With r²SCAN, we obtain for orthorhombic Si₃Y₂ [Imm2, No. 44] a bulk modulus B_0 of 83 GPa. With r²SCAN, we obtain for rhombohedral CuO₂Zr₄ [R3̄m, No. 166] a net spin moment of 0.0 μB/atom. With r2SCAN+rVV10, we obtain for a neutral selenium-site vacancy in monoclinic K₂Se₃Zn₂ [C2/c, No. 15] a vacancy-induced change in total magnetic moment of 0.00 μ_B. Calculations on a (112̄6)-oriented rhombohedral CdGa₂O₆Sn surface [R3, No. 146] with r²SCAN yield a γ_surf of 1.2 J/m². With DD-RSH-CAM with spin-orbit coupling, we obtain for monoclinic CaGeSe₂ [P2₁/c, No. 14] a computed bandgap energy of 1.4 eV. Calculations on the (102) surface of I3Br [P-1] with r2SCAN+rVV10 yield a γ_surf of 0.1 J/m². Calculations on KBS2 [R-3c] with r²SCAN yield a formation energy from the elements of -1.0 eV atom⁻¹. Calculations on orthorhombic CoEr₂Ge₆ [Amm2, No. 38] with r2SCAN+rVV10 yield a volume per atom of 18 Å³/atom. With r2SCAN, against HSE06's band edges, we obtain for oxygen in an interstitial position in cubic ordered Cd₀.₂₅Zn₀.₇₅Se [P4̄3m, No. 215] a donor level below the CBM of 1.86 eV, an acceptor energy level E_A measured from the top of the valence band of 1.46 eV and a deepest defect transition level, from the nearer of the VBM and CBM of 0.64 eV. Calculations on orthorhombic RhSn₂Y [Cmcm, No. 63] with r²SCAN yield a net spin moment of 0.0 μB/atom. With HSE, we obtain for monoclinic Te₅Tl₂ [C2/m, No. 12] a computed bandgap energy of 0.1 eV. Calculations on Y2GaP [Cmcm] with r²SCAN yield a modulus of rigidity of 51 GPa and a Young's modulus E of 125 GPa.